Computed values

When intermetallic Ca2Mg5Y(100) surface (space group I4/mmm, #139) (13.3 Å slab) is calculated with HSE (remark: doubtful), the average DOS within approximately ±0.2 eV of the Fermi level is 0.530 states/eV per atom.
When intermetallic HfPdZn2(110) surface (space group F-43m, #216) (6.7 Å slab) is calculated with r²SCAN, the average DOS within approximately ±0.2 eV of the Fermi level is 0.601 states/eV per atom.
When intermetallic W3Mo2Ni (space group Amm2, #38) is calculated with HSE, the average DOS within approximately ±0.2 eV of the Fermi level is 0.454 states/eV per atom.
We ran HSE on intermetallic WRh5(010) surface (space group Amm2, #38) (4.1 Å slab) and found that its average DOS within approximately ±0.2 eV of the Fermi level is 0.747 states/eV per atom.
When a (001)-oriented film of iridium nickel germanide (Ir2NiGe4) (about 11 Å thick, orientation given in the ordered crystal's axes, with cobalt in place of the outermost iridium) is calculated with DFT-LDA, the average DOS within approximately ±0.2 eV of the Fermi level is 0.581 states/eV per atom.
We ran r2SCAN+SOC on SSc3Se2(100) surface (space group Immm, #71) (7.5 Å slab) and found that its average DOS within approximately ±0.2 eV of the Fermi level is 0.619 states/eV per atom.
When intermetallic Y4AgZn (space group P4/mmm, #123) is calculated with vdW-DF3-opt2, the average DOS within approximately ±0.2 eV of the Fermi level is 1.443 states/eV per atom.
We ran GGA-PBEsol on Mn2PAs (space group Pmn21) and found that its average DOS within approximately ±0.2 eV of the Fermi level is 0.544 states/eV per atom, its electron spin polarization in an energy window around EF is -51.15 %, its G_VRH is 114.9 GPa, its VRH Young's modulus is 283.2 GPa, its largest on-site spin moment is 1.564 μ_B and its VRH Poisson's ratio is 0.232.
We ran HSEsol on the (101) surface of Rh4PtGa5 (space group P4/mmm) (8.6 Å film) and found that its average DOS within approximately ±0.2 eV of the Fermi level is 0.269 states/eV per atom.
When the (100) surface of Ba2O (space group P4/nmm) (12.6 Å film) is calculated with DFT-LDA, the average DOS within approximately ±0.2 eV of the Fermi level is 0.972 states/eV per atom.
When a (110)-oriented surface of iron aluminum silicide (Fe2AlSi) (space group P4/mmm, #123) (15.7 Å slab) is calculated with r²SCAN, the average DOS within approximately ±0.2 eV of the Fermi level is 0.553 states/eV per atom, the electron spin polarization in an energy window around EF is -3.42 % and the largest on-site spin moment is 2.299 μ_B.
When intermetallic CoPd(11-20) surface (space group P-6m2, #187) (4.0 Å slab) is calculated with HSE12s (remark: doubtful: the cells may be in different spin or electronic states, so their differences needn't come from the stated change), the average DOS within approximately ±0.2 eV of the Fermi level is 0.178 states/eV per atom and the electron spin polarization in an energy window around EF is 6.27 %.
When La4ZnAl2 (space group R-3m) is calculated with r2SCAN+SOC, the average DOS within approximately ±0.2 eV of the Fermi level is 0.976 states/eV per atom.
When AsS5Sc6(010) surface (space group C2/m, #12) (5.5 Å slab) is calculated with r²SCAN, the average DOS within approximately ±0.2 eV of the Fermi level is 0.466 states/eV per atom.
We ran HSE12s on intermetallic MnPt3Cu(110) surface (space group Cmcm, #63) (7.6 Å slab) (remark: not the ground state) and found that its average DOS within approximately ±0.2 eV of the Fermi level is 0.318 states/eV per atom, its electron spin polarization in an energy window around EF is 4.73 % and its largest on-site spin moment is 4.603 μ_B.
We ran r²SCAN on CaLaCo4As4 (space group P4/mmm) and found that its average DOS within approximately ±0.2 eV of the Fermi level is 0.491 states/eV per atom, its electron spin polarization in an energy window around EF is -1.64 % and its largest on-site spin moment is 0.926 μ_B.